Calculated properties

MgSe5Zn4 (P3m1); r2SCAN; elastic constant (C11) 97.9 GPa; elastic constant (C12) 46.6 GPa; elastic constant (C13) 36.3 GPa; elastic constant (C33) 117 GPa; elastic constant (C44) 20.8 GPa; elastic constant (C14) -0.3 GPa
AgGaSnTe4 (I-4); r²SCAN+rVV10 and r²SCAN; elastic constant (C16) -1.0 GPa
LaYGa2O6 (Pmc21); r2SCAN; elastic constant (C44) 76.8 GPa; elastic constant (C55) 122 GPa; elastic constant (C66) 102 GPa
GaAsO4 (C2221); r2SCAN; elastic constant (C11) 31.0 GPa; elastic constant (C12) 13.7 GPa; elastic constant (C13) 8.6 GPa; elastic constant (C22) 33.2 GPa; elastic constant (C23) 10.6 GPa; elastic constant (C33) 37.6 GPa
MnO6SrTe (P312); r²SCAN+U and HSE06; elastic constant (C11) 242 GPa; elastic constant (C12) 104 GPa; elastic constant (C13) 58.6 GPa; elastic constant (C33) 126 GPa; elastic constant (C44) 44.7 GPa; elastic constant (C15) -18.2 GPa
Ag2CdS3SiTe (Cm); r2SCAN; elastic constant (C11) 87.6 GPa; elastic constant (C12) 32.3 GPa; elastic constant (C13) 45.8 GPa; elastic constant (C22) 74.6 GPa; elastic constant (C23) 43.3 GPa; elastic constant (C33) 67.1 GPa
B2BaO5Zn (C2); r2SCAN; elastic constant (C46) -2.1 GPa
half-Heusler AsHfRh; r2SCAN; elastic constant (C11) 226 GPa; elastic constant (C12) 136 GPa; elastic constant (C44) 75.2 GPa
As2Ga2O7Sr (R32); r2SCAN; elastic constant (C11) 130 GPa; elastic constant (C12) 70.4 GPa; elastic constant (C13) 35.6 GPa; elastic constant (C33) 94.4 GPa; elastic constant (C44) 13.1 GPa; elastic constant (C14) 6.5 GPa
MnGe(SO4)3 (R3c); r²SCAN+U and HSE06; elastic constant (C11) 90.7 GPa; elastic constant (C12) 28.5 GPa; elastic constant (C13) 80.2 GPa; elastic constant (C33) 166 GPa; elastic constant (C44) 55.1 GPa; elastic constant (C14) -17.5 GPa
A-site-ordered spinel Cr4CuGaS8; r²SCAN and HSE06; elastic constant (C11) 151 GPa; elastic constant (C12) 70.3 GPa; elastic constant (C44) 53.9 GPa
NaS7SiSm3 (P63); r2SCAN; elastic constant (C11) 119 GPa; elastic constant (C12) 38.6 GPa; elastic constant (C13) 54.9 GPa; elastic constant (C33) 108 GPa; elastic constant (C44) 43.9 GPa
Ag5CuF8 (I-4); r²SCAN and HSE06; elastic constant (C11) 108 GPa; elastic constant (C12) 63.7 GPa; elastic constant (C13) 50.8 GPa; elastic constant (C33) 69.2 GPa; elastic constant (C44) 6.1 GPa; elastic constant (C66) 30.0 GPa
Ca2MoO5 (C2); r2SCAN; elastic constant (C44) 15.5 GPa; elastic constant (C55) 48.7 GPa; elastic constant (C66) 36.6 GPa; elastic constant (C15) -18.5 GPa; elastic constant (C25) 8.6 GPa; elastic constant (C35) -11.3 GPa
CCs3O8V (Cm); r2SCAN; elastic constant (C11) 34.6 GPa; elastic constant (C12) 16.9 GPa; elastic constant (C13) 17.6 GPa; elastic constant (C22) 38.2 GPa; elastic constant (C23) 25.2 GPa; elastic constant (C33) 42.7 GPa
P10Zn7 (Fdd2); r2SCAN; elastic constant (C11) 146 GPa; elastic constant (C12) 43.7 GPa; elastic constant (C13) 60.0 GPa; elastic constant (C22) 145 GPa; elastic constant (C23) 47.3 GPa; elastic constant (C33) 101 GPa
Cd3Se4TeZn2 (Imm2); r²SCAN+rVV10 and r²SCAN; elastic constant (C11) 81.7 GPa; elastic constant (C12) 31.5 GPa; elastic constant (C13) 44.5 GPa; elastic constant (C22) 93.2 GPa; elastic constant (C23) 50.5 GPa; elastic constant (C33) 67.3 GPa
O12Se2TlV3 (P63); r2SCAN; elastic constant (C11) 97.7 GPa; elastic constant (C12) 45.8 GPa; elastic constant (C13) 12.1 GPa; elastic constant (C33) 33.1 GPa; elastic constant (C44) 16.3 GPa
SnSe2 (I-42d); r²SCAN+rVV10 and r²SCAN; elastic constant (C11) 29.3 GPa; elastic constant (C12) 6.1 GPa; elastic constant (C13) 21.5 GPa; elastic constant (C33) 38.2 GPa; elastic constant (C44) 20.6 GPa; elastic constant (C66) 11.5 GPa
CaIn2TiO6 (R3); r2SCAN; elastic constant (C11) 279 GPa; elastic constant (C12) 148 GPa; elastic constant (C13) 106 GPa; elastic constant (C33) 223 GPa; elastic constant (C44) 61.1 GPa; elastic constant (C14) 9.3 GPa
FeSeS (Pmn21); r2SCAN; elastic constant (C11) 272 GPa; elastic constant (C12) 40.4 GPa; elastic constant (C13) 89.8 GPa; elastic constant (C22) 351 GPa; elastic constant (C23) 41.0 GPa; elastic constant (C33) 279 GPa
GeMgNa2O4 (Pc); r2SCAN; elastic constant (C44) 44.1 GPa; elastic constant (C55) 44.9 GPa; elastic constant (C66) 26.1 GPa; elastic constant (C15) 0.1 GPa; elastic constant (C25) -1.0 GPa; elastic constant (C35) 0.2 GPa
Ca2LaNbO6 (R3); r2SCAN; elastic constant (C15) -13.1 GPa
N10Si7Sr (Pc); r2SCAN; elastic constant (C46) -10.0 GPa